When ScIn3GaN5 (R3m) is calculated with r²SCAN+rVV10, the ΔHf is -0.56 eV per atom.
We ran r2SCAN on KCu4P3 (R-3m) and found that its density of electronic states g(E) within roughly 0.2 eV on either side of the Fermi level is 0.440 states/eV per atom.
We ran r2SCAN on orthorhombic ScTi2B4 (Immm, orthorhombic) and found that its volumetric mass density is 4.220 g/cc, its mean nearest-neighbour (NN) spacing is 2.059 Å, its a is 3.085 Å, its unit cell dimension b is 3.374 Å, its unit-cell parameter c is 13.91 Å and its average nearest-neighbor distance at the 7-coordinate Ti site is 2.395 Å.
We ran r²SCAN-L on orthorhombic Cs2La2ZnCdTe6 (Amm2, orthorhombic) (remark: doubtful: it includes the strain energy of another functional's geometry) and found that its ΔHf is -1.33 eV per atom.